We ran r2SCAN on HSE06 geometries on a Co_La center in A-type La₂O₃ (charge +2, spin 3, about Cs symmetry, nucleus: O with 1 Co at 1.79 Å and 3 La at 2.61 to 2.77 Å, 1.79 Å from the atom with the most spin) (remark: a lower, rearranged state exists) and found that its e²qQ/h for ¹⁷O is 1.96 MHz and its net spin within the atom's Voronoi cell is 0.462 electrons.